First-principles data

crystal & symmetry & system & functional & remark & result & experimental value \\
\hline
tetragonal PbTiO3 & P4mm & -1% biaxial strain in the (110) plane & DFT-PBEsol & - & a-axis length 3.853 Å; ρ 8.041 g/cm³; ⟨d$_{NN}$⟩ 1.992 Å; maximum first-shell bond length around titanium 1.960 Å; strain perpendicular to the (110) plane 0.554 % & unstrained PbTiO3 (P4mm): density 7.9 g/cm³ (single crystal); unstrained PbTiO3 (tetragonal, P4mm): a = 3.905, c = 4.152 Å (298 K) \\
Ge$_{3}$C & C2/m & biaxially strained by +2% in the (010) plane & DFT-r2SCAN & - & near-Fermi-level density of states (DOS, window half-width ≈ 0.2 eV) 0.054 states/eV per atom; E$_{strain}$ 10.00 meV per atom; avg. in-plane stress (+ = tension) 4.595 GPa & - \\
MgZnO$_{2}$ & R3m & biaxially strained by +1% in the (0001) plane & PET-OMat-S+D3(BJ) (machine-learned potential) & - & V/N 12.2 Å³/atom & - \\
SiSeBr$_{2}$ & C2/m & - & PET-OMat-S (machine-learned potential) & doubtful: it includes the strain energy of another functional's geometry & formation energy -0.14 eV per atom & - \\
Ti4CN3 & P4/mmm & -1% uniaxial strain along [001] & GFN1-xTB (tight binding) & - & V/N 9.3 Å³/atom & - \\
BaPbHf$_{2}$O$_{6}$ & P4/mmm & at a pressure of 7.5 GPa & HSE06@PBE & - & calculated minimum direct band gap 5.127 eV & - \\
Ga$_{8}$P$_{5}$N$_{2}$Sb & R3m & - & PET-OMAD-S (machine-learned potential) & - & lowest optical-branch frequency at the BZ center (negative for an imaginary mode) 30.12 cm-1 & - \\
Ba$_{2}$CaTi$_{3}$O$_{9}$ & P-3m1 & - & DFT (LDA) & doubtful: it includes the strain energy of another functional's geometry & formation energy -3.54 eV per atom & - \\
Al5B2P7 & Imm2 & +3% biaxial strain in the (001) plane & GFN1-xTB (tight binding) & - & V/N 19.2 Å³/atom & - \\
cubic gallium arsenide & - & at a pressure of 3 GPa & DFT-PBEsol & - & ρ 5.420 g/cm³; ⟨d⟩ from the Ga site to its 4 NNs 2.432 Å & GaAs (cubic, F-43m) at ambient pressure: density 5307 kg/m³ (single crystal) \\
SnGeSi$_{2}$O$_{8}$ & Cmmm & at a pressure of 5 GPa & DFT-PBEsol & - & a-axis length 6.103 Å; b 6.249 Å; unit-cell edge length c 5.730 Å; ρ 5.707 g/cm³; ⟨d$_{NN}$⟩ 1.813 Å; minimum first-shell coordination distance d$_{min}$ of O 1.765 Å & - \\
In$_{2}$Hf$_{2}$O$_{7}$ & C2/m & at a pressure of 6 GPa & PET-OMAD-S (machine-learned potential) & - & V/N 12.0 Å³/atom & - \\